First-principles data

We ran r2SCAN on an O atom (bonded to 2 In, 1 Ga and 1 Zn; 2.40 Å from the defect) at an O vacancy holding one H (charge +1; as H on metal; the missing O was bonded to 2 In, 1 Ga and 1 Zn; nearest metals Ga at 1.8 Å, Zn at 2.0 Å, In at 2.5 Å, In at 3.1 Å and In at 3.7 Å) in amorphous InGaZnO4 of low density (5.24 g/cm³) (remark: such values missed their lab check; a learned potential made the glass) and found that its electric quadrupole coupling constant C_Q of the O-17 nucleus is 1.67 MHz and its η (EFG) is 0.28.